Calculated properties

With B3LYP-D4/C-PCM, we obtain for the second transition state in the aqueous cleavage of the In-O bond of [In(OH)3-OSi(OH)3]⁻ (a cluster model of a silicate of In) by F⁻ (3 further explicit waters, etchant at 1 mol/L, a path on which the metal first binds the new group; at this point: 2 H transfers) (remark: continuum solvation is poor at so high a charge) an internuclear distance of the scissile In–O bond to the leaving group of 2.473 Å and an absolute value of the imaginary frequency of 676 cm-1.
Calculations on gaseous In(dmap) (dmap: 1-dimethylamino-2-propoxo) with PBE0-D3(BJ) yield an In-O bond length (central atom to ligand) of 2.074 Å, an In-N bond length (central atom to ligand) of 2.583 Å, an intrinsic atomic orbital charge on the central In of 0.41 e and a Bader charge of the central In atom of 0.67 e.